- Sc5Sb4Se [R-3m, no. 166]: r2SCAN+rVV10 calculated band gap 0.0 eV